Computed values

When the gas-phase dissociation SiCl3(dmae) → SiCl3 + dmae (dmae: 2-dimethylaminoethoxo) is calculated with B2GP-PLYP-D3(BJ)//ωB97X-D3(BJ) (remark: not checked against measurements), the ΔE<sub>diss</sub>(0 K) is 5.15 eV.
When an O atom (bonded to 1 In and 3 Zn; 3.99 Å from the defect) at interstitial H (charge -1; as H on metal; nearest metals Zn at 1.7 Å, In at 1.9 Å, Zn at 2.5 Å, In at 2.9 Å and Zn at 3.2 Å) in amorphous multicomponent oxide with In, Ga and Zn cations in a mole ratio of 1:1:4 is calculated with r2SCAN (remark: not checked against measurements; a learned potential made the glass; usually not the lowest form at this charge; without the cell's charged background, about 0.2 eV higher per unit of positive charge; with the core hole its sign may differ), the initial-state contribution to the O 1s binding energy shift from the average over O atoms in the defect-free film is -0.36 eV and the initial-state oxygen 1s core-electron binding energy minus that of the same atom without the defect is -0.23 eV.
We ran r2SCAN+rVV10 on r2SCAN geometries on an added Sc atom in a-Si<sub>3</sub>N<sub>4</sub> (ensemble mean over amorphous models, lowest-energy site in each) (remark: not checked against measurements; a learned potential made the glass; the guest binds to a flaw of the glass in some cells; charge or spin leaves the guest in some cells) and found that its (+/0) thermodynamic transition level above the valence band edge is 2.24 eV.
When Co-doped Σ5 (001) twist grain boundary in fcc Cu (solute concentration at the boundary of 1 atom/0.64 nm²) is calculated with RPBE (remark: only its sign in r2SCAN was checked against measurements), the Δ(2γ_int) per solute atom in the Rice-Wang model, solute at its most stable site on either fracture surface (negative = embrittling) is -0.09 eV.
We ran HSE06 on a defect pair of a Si substitutional on Hf and a C substitutional on O in monoclinic hafnia (space group P2<sub>1</sub>/c) (charge +1, spin 1/2, on the O site with 4 Hf at a mean 2.20 Å, about C1 symmetry, nucleus: O with 3 Hf at 2.06 to 2.14 Å, 2.7 Å from the atom with the most spin) (remark: this charge is never the stable one) and found that its ¹⁷O A-tensor eigenvalue of smallest magnitude is -12.6 MHz, its intermediate-magnitude principal value of the ¹⁷O hyperfine tensor is -12.8 MHz, its largest-magnitude principal value of the ¹⁷O hyperfine tensor is -24.4 MHz and its core correction A<sub>1c</sub> to the ¹⁷O Fermi-contact hyperfine coupling is 2.75 MHz.
We ran ωB97M-V//ωB97X-D3(BJ) on dissociative electron capture by gaseous Si<sub>3</sub>H<sub>8</sub> to give SiH(SiH<sub>3</sub>)<sub>2</sub> + H⁻ (remark: not checked against measurements) and found that its thermodynamic energy threshold E<sub>thr</sub> at 0 K is 2.92 eV.
We ran r2SCAN on the F_O defect in amorphous InGaZnO<sub>4</sub> with a low mass density of 5.53 g cm⁻³ (charge -1, as a fluoride ion, with two electrons trapped near it, with F bonded to Ga at 1.88 Å, Zn at 2.06 Å, In at 2.42 Å) (remark: a learned potential made the glass; in a larger cell the conduction band may take its electrons) and found that its highest harmonic vibrational frequency of the defect atoms (host fixed) is 436 cm-1 and its Bader charge on that F atom is -0.81 e.
When tricarbonyl(trimethylenemethane)ruthenium adsorbed on a full inhibitor layer of butylphosphonic acid (bound by BuPO3H2 + OH* → PC4H10O3* + H2O; 0.7 per nm²) on methylated amorphous SiO<sub>2</sub> with 2.8 Si-CH<sub>3</sub>/nm² and 1.4 OH/nm² (model of SiOCH) (1.45 nm² of surface per supercell) is calculated with HSE06-D3(BJ)//r2SCAN+rVV10 (remark: not checked against measurements; one patch of a glass that a learned potential made; the slab may have a lower form), the adsorption energy for molecular (undissociated) adsorption, negative if favourable is -0.66 eV.
We ran scalar-relativistic CCSD(T) on an isolated pair of neutral Mg and Tl atoms (lowest electronic state found, relative to the separate atoms) (remark: not checked against measurements; lacks spin-orbit coupling, which matters here) and found that its interaction energy at a separation of 0.9 Å is 200.7 eV, its interaction energy at a separation of 1 Å is 129.0 eV, its interaction energy at a separation of 1.1 Å is 83.30 eV, its interaction energy at a separation of 1.2 Å is 54.77 eV, its interaction energy at a separation of 1.3 Å is 36.77 eV and its interaction energy at a separation of 1.4 Å is 25.17 eV.
We ran r2SCAN on an O vacancy holding one H in amorphous In-Ga-Zn oxide (In:Ga:Zn = 4:2:3) (mean over sites, Fermi level at the conduction band minimum, against ½O2 and ½H2) (remark: a learned potential made the glass; not checked against measurements; some of its traps are shallow in r2SCAN, and may ionise in a larger cell) and found that its formation energy of the defect in the -1 charge state is 5.03 eV.
We ran HSE06 on r2SCAN geometries on an O atom (bonded to 2 Ga and 2 Zn; 3.00 Å from the defect) at an O vacancy (charge 0; the missing O was bonded to 1 In, 2 Ga and 1 Zn; nearest metals Ga at 1.6 Å, Ga at 1.7 Å, Zn at 1.8 Å, In at 2.8 Å and Ga at 3.2 Å) in amorphous In-Ga-Zn oxide (In:Ga:Zn = 1:3:6) (remark: such values missed their lab check; a learned potential made the glass) and found that its C_Q(¹⁷O) is 2.82 MHz.
We ran rev-vdW-DF2 on HN(CH<sub>3</sub>)<sub>2</sub>(ads) on TiSi<sub>2</sub>(021) (C49 structure, Si termination, a < c < b) (remark: this method missed its lab check) and found that its adsorption energy E<sub>ads</sub> (negative = bound) is -1.13 eV and its reaction energy to form it from the gases CH<sub>4</sub>, NH<sub>3</sub> and H<sub>2</sub> is 0.76 eV.
We ran DD-PBE0 on r2SCAN+rVV10 geometries on a rutile cell of 8 TiO<sub>2</sub> formula units with 2 Ti replaced with La and 1 O atom removed (lowest-energy configuration found, (001) film under 0% biaxial strain, space group P1) (remark: not checked against measurements; the rutile cell is partly reconstructed) and found that its calculated E<sub>gap</sub> is 4.54 eV.
When one HF molecule in porous organosilicate glass (SiCOH) with two methyl groups to three Si (modelled as Si27C18O45H54) (at one cell's bottleneck, centred 2.56 Å from the nearest atom of the undisturbed glass, closest contact H to H 1.92 Å, at the transition state) is calculated with r2SCAN+rVV10 (remark: the glass is a bond-switching model; a lower path may be missing), the net charge of the molecule from Bader analysis is -0.02 e, the guest molecule bond length is 0.935 Å, the largest single-atom displacement of the glass network is 0.22 Å and the deformation energy of the glass is 0.03 eV.
When the gas-phase dissociative ionization e⁻ + InMe(SMe) → InMe⁺ + SMe + 2 e⁻ is calculated with PBE0-D3(BJ)//ωB97X-D3(BJ) (remark: not checked against measurements), the thermodynamic energy threshold E<sub>thr</sub> at 0 K is 8.91 eV.
When wurtzite GaN with Ca on 12.5% of the cation sites and Ti on 12.5% of the cation sites (stress-free, one quasi-random Ga36Ca6Ti6N48 cell) is calculated with r2SCAN+rVV10 (remark: not checked against measurements), the squared thickness-mode coupling factor k_t² is 4.1 %.
We ran harmonic transition-state theory on RPBE//rev-vdW-DF2 on the reaction SiIOCH3* → CH3O* + SiI* on Si-terminated TaSi2(10-12) (remark: a pose with a barely broken bond is lower) and found that its log10 of the forward rate constant in s⁻¹ at 200 °C is 13.0, its log10 of the forward rate constant in s⁻¹ at 300 °C is 13.1 and its log10 of the forward rate constant in s⁻¹ at 400 °C is 13.0.
We ran rev-vdW-DF2 on NH<sub>3</sub>(ads) → NH<sub>2</sub>(ads) + H(ads) on acetylacetonate-covered Rh(111) (1.3 ligands/nm²) (1.57 nm² cell, acac: acetylacetonate) (remark: this method missed its lab check on clean surfaces' barriers; the clean surface's cell may differ in width) and found that its transition-state energy relative to that on the clean surface, both referenced to the gas phase is -0.10 eV.
We ran LDA on SrTiO<sub>3</sub> with the perovskite structure ((001) film at +2% biaxial strain, space group Ima2) (remark: not checked against measurements) and found that its strain-induced energy change ΔE from the zero-stress state is 38.0 meV per formula unit and its avg. in-plane stress (tensile +, compressive −) is 4.9 GPa.
We ran RPBE on rescaled r2SCAN geometries on brittle cleavage parallel to the (111) crystallographic plane of zirconium monocarbide (space group Fm-3m) (cleaved between atomic layers 1.36 Å apart, one surface Zr-terminated and the other C-terminated) (remark: not checked against measurements; may depend on the slab's thickness) and found that its Griffith work of fracture after relaxation in a 1×1 in-plane cell (both fracture surfaces together) is 7.89 J m⁻².
We ran ωB97M-V//ωB97X-D3(BJ) on dissociative electron capture by gaseous PH<sub>2</sub>Br to give PH<sub>2</sub> + Br⁻ (remark: not checked against measurements) and found that its thermodynamic energy threshold E<sub>thr</sub> at 0 K is -0.52 eV.
When the reaction N-H* + Hf(NMe2)4 → N-Hf(NMe2)3* + HNMe2 (Hf(NMe2)4 = tetrakis(dimethylamido)hafnium) at a full inhibitor layer of butanoic acid (bound by nPrCOOH + NH2* → C4H7O2* + NH3; 4.3 per nm²) on amorphous Si3N4 with 4.3 NH2 and 4.3 NH per nm² (1.16 nm² cell) is calculated with optB88-vdW//r2SCAN+rVV10 (remark: not checked against measurements; from a constrained structure, not a true saddle; its edge-sharing tetrahedra may be unusually reactive; one patch of a glass that a learned potential made; the slab has a lower form), the ΔE<sub>TS</sub> (vs. separated reactants) is 4.15 eV, the reaction barrier from the adsorbed state is 5.18 eV and the change in transition-state energy on inhibition, inhibited minus uninhibited, most favourable site on each surface is 5.09 eV.
When one Cr atom on free-standing monolayer 1T-PtS2 with one S vacancy in the upper face is calculated with RPBE on r2SCAN+rVV10 geometries (remark: the same calculation in r2SCAN+rVV10 missed its lab check), the energy at the top of the pass-through barrier, relative to the atom far from the sheet is -0.56 eV and the transition-state energy for passing through the sheet, relative to an adatom on the pristine sheet is 0.78 eV.
When an O atom (bonded to 2 Ga and 1 Zn at 1.83 to 1.99 Å) (the lower in coupling of 2 such) in a-GaZnO (Ga:Zn = 5:1) (non-defective cell, melt-quench realization 2) is calculated with r2SCAN with semicore states (remark: such values missed their lab check; a learned potential made the glass), the C_Q(¹⁷O) is 4.31 MHz.